Calculated properties

BNbS (#166) by r²SCAN+rVV10 -> 4d orbital population per Nb atom (occupied states) 4.1, 2p orbital population per B atom (occupied states) 2.5, 3p orbital population per S atom (occupied states) 4.3, mean energy of the filled sulfur 3p states measured from the Fermi level -3.41 eV
C4Fe5Y2 (#69) by DFT (r2SCAN) -> 4d orbital population per Y atom (occupied states) 2.2, mean energy of the filled yttrium 4d states measured from the Fermi level -3.41 eV, 3d orbital population per Fe atom (occupied states) 6.6, mean energy of the filled iron 3d states measured from the Fermi level -2.91 eV, 2p orbital population per C atom (occupied states) 3.4, mean energy of the filled carbon 2p states measured from the Fermi level -5.05 eV
In3IrNb12 (#47) by DFT (r2SCAN) -> 4d orbital population per Nb atom (occupied states) 4.2, mean energy of the filled niobium 4d states measured from the Fermi level -1.95 eV, 5d orbital population per Ir atom (occupied states) 7.7, mean energy of the filled iridium 5d states measured from the Fermi level -3.54 eV, 5s orbital population per In atom (occupied states) 1.0, mean energy of the filled indium 5s states measured from the Fermi level -6.58 eV
C2H6F3NOSi (P21/c) by r²SCAN+rVV10 -> 2p orbital population per N atom (occupied states) 3.1, N 2p-band center vs. VBM (occupied states) -4.23 eV, 1s orbital population per H atom (occupied states) 0.7, H 1s-band center vs. VBM (occupied states) -4.43 eV, 3p orbital population per Si atom (occupied states) 0.8, Si 3p-band center vs. VBM (occupied states) -5.20 eV
Pd3Se2 (#15) by DFT (r2SCAN) -> 4d orbital population per Pd atom (occupied states) 9.2, mean energy of the filled palladium 4d states measured from the Fermi level -3.08 eV, 4p orbital population per Se atom (occupied states) 4.3, mean energy of the filled selenium 4p states measured from the Fermi level -4.71 eV
Al3Ge2La3Ru (#189) by DFT (r2SCAN) -> 5d orbital population per La atom (occupied states) 2.2, mean energy of the filled lanthanum 5d states measured from the Fermi level -2.37 eV, 4f orbital population per La atom (occupied states) 0.2, mean energy of the filled lanthanum 4f states measured from the Fermi level -1.66 eV, 4d orbital population per Ru atom (occupied states) 7.4, mean energy of the filled ruthenium 4d states measured from the Fermi level -2.00 eV
CaFe5O7 (#11) by r²SCAN+U -> 3d orbital population per Fe atom (occupied states) 6.0, Fe 3d-band center vs. VBM (occupied states) -4.85 eV, 2p orbital population per O atom (occupied states) 5.2, O 2p-band center vs. VBM (occupied states) -4.17 eV
LaNi2SbSn (#129) by DFT (r2SCAN) -> 5s orbital population per Sn atom (occupied states) 1.4, mean energy of the filled tin 5s states measured from the Fermi level -7.73 eV, 5p orbital population per Sn atom (occupied states) 3.0, mean energy of the filled tin 5p states measured from the Fermi level -2.68 eV, 5s orbital population per Sb atom (occupied states) 1.6, mean energy of the filled antimony 5s states measured from the Fermi level -9.96 eV
Ga2Nb2Zr (#127) by DFT (r2SCAN) -> 4p orbital population per Ga atom (occupied states) 2.3, mean energy of the filled gallium 4p states measured from the Fermi level -2.52 eV
Ge2Ni3Rh (#26) by DFT (r2SCAN) -> 3d orbital population per Ni atom (occupied states) 8.9, mean energy of the filled nickel 3d states measured from the Fermi level -2.00 eV, 4d orbital population per Rh atom (occupied states) 8.4, mean energy of the filled rhodium 4d states measured from the Fermi level -2.87 eV, 4s orbital population per Ge atom (occupied states) 1.4, mean energy of the filled germanium 4s states measured from the Fermi level -9.98 eV
AsHf2 (#58) by DFT (r2SCAN) -> 5d orbital population per Hf atom (occupied states) 3.1, mean energy of the filled hafnium 5d states measured from the Fermi level -2.21 eV, 4s orbital population per As atom (occupied states) 1.4, mean energy of the filled arsenic 4s states measured from the Fermi level -12.15 eV, 4p orbital population per As atom (occupied states) 3.7, mean energy of the filled arsenic 4p states measured from the Fermi level -4.25 eV
Au3Ga2La (#12) by DFT (r2SCAN) -> 5d orbital population per La atom (occupied states) 2.1, mean energy of the filled lanthanum 5d states measured from the Fermi level -2.67 eV, 4f orbital population per La atom (occupied states) 0.2, mean energy of the filled lanthanum 4f states measured from the Fermi level -2.05 eV, 5d orbital population per Au atom (occupied states) 9.6, mean energy of the filled gold 5d states measured from the Fermi level -4.95 eV
O7Se2Th (#14) by DFT (r2SCAN) -> 2p orbital population per O atom (occupied states) 4.8, O 2p-band center vs. VBM (occupied states) -2.27 eV
MnO6P2 (#15) by r²SCAN+U -> 3d orbital population per Mn atom (occupied states) 5.2, Mn 3d-band center vs. VBM (occupied states) -1.73 eV, 3p orbital population per P atom (occupied states) 1.0, P 3p-band center vs. VBM (occupied states) -6.81 eV, 2p orbital population per O atom (occupied states) 4.9, O 2p-band center vs. VBM (occupied states) -4.30 eV
CuHf2In (#139) by DFT (r2SCAN) -> 5p orbital population per In atom (occupied states) 2.6, mean energy of the filled indium 5p states measured from the Fermi level -2.99 eV
Au2Ba3Pd3 (#63) by DFT (r2SCAN) -> 5p orbital population per Ba atom (occupied states) 6.0, mean energy of the filled barium 5p states measured from the Fermi level -13.60 eV, 4d orbital population per Pd atom (occupied states) 9.6, mean energy of the filled palladium 4d states measured from the Fermi level -2.12 eV, 5d orbital population per Au atom (occupied states) 9.8, mean energy of the filled gold 5d states measured from the Fermi level -4.43 eV
C14H8Cl2O2 (P2/c) by r²SCAN+rVV10 -> 3p orbital population per Cl atom (occupied states) 5.1, Cl 3p-band center vs. VBM (occupied states) -3.30 eV
In2Te6Y3 (#12) by r²SCAN+rVV10 -> 4d orbital population per Y atom (occupied states) 1.9, 5s orbital population per In atom (occupied states) 1.7, mean energy of the filled indium 5s states measured from the Fermi level -3.57 eV, 5p orbital population per In atom (occupied states) 1.3, 5s orbital population per Te atom (occupied states) 1.7, mean energy of the filled tellurium 5s states measured from the Fermi level -10.88 eV
Ca2Ga4InZn3 (#115) by DFT (r2SCAN) -> 4s orbital population per Ga atom (occupied states) 1.4, mean energy of the filled gallium 4s states measured from the Fermi level -6.33 eV, 4p orbital population per Ga atom (occupied states) 2.9, mean energy of the filled gallium 4p states measured from the Fermi level -2.75 eV
CdCu2SSnTe3 (#8) by r²SCAN+rVV10 -> 3d orbital population per Cu atom (occupied states) 9.8, Cu 3d-band center vs. VBM (occupied states) -2.25 eV, 4d orbital population per Cd atom (occupied states) 10, Cd 4d-band center vs. VBM (occupied states) -9.10 eV, 5s orbital population per Sn atom (occupied states) 1.4, Sn 5s-band center vs. VBM (occupied states) -8.42 eV
NbZr3 (#63) by DFT (r2SCAN) -> 4d orbital population per Zr atom (occupied states) 3.0, mean energy of the filled zirconium 4d states measured from the Fermi level -1.55 eV, 4d orbital population per Nb atom (occupied states) 4.4, mean energy of the filled niobium 4d states measured from the Fermi level -1.44 eV
CaPdGa2Si (Cmcm) by DFT (r2SCAN) -> 4d orbital population per Pd atom (occupied states) 9.3, mean energy of the filled palladium 4d states measured from the Fermi level -3.90 eV, 4s orbital population per Ga atom (occupied states) 1.2, mean energy of the filled gallium 4s states measured from the Fermi level -6.73 eV, 4p orbital population per Ga atom (occupied states) 2.3, mean energy of the filled gallium 4p states measured from the Fermi level -3.89 eV
MoS2Se4W2 (#156) by r²SCAN+rVV10 -> 3p orbital population per S atom (occupied states) 4.3, S 3p-band center vs. VBM (occupied states) -4.29 eV
BaBi4Mg5 (#164) by r²SCAN+rVV10 -> 5p orbital population per Ba atom (occupied states) 6.0, Ba 5p-band center vs. VBM (occupied states) -13.84 eV, 6s orbital population per Bi atom (occupied states) 1.9, Bi 6s-band center vs. VBM (occupied states) -10.60 eV, 6p orbital population per Bi atom (occupied states) 4.9, Bi 6p-band center vs. VBM (occupied states) -2.07 eV